Calculations on Rb<sub>2</sub>Li<sub>2</sub>ThS<sub>4</sub> [C2/m] with hybrid DFT (HSE06) yield a calculated minimum direct band gap of 3.48 eV, a calculated electronic band gap E<sub>g</sub> with SOC included of 3.43 eV and a calculated direct gap E<sub>g</sub>,dir with spin-orbit coupling included of 3.48 eV.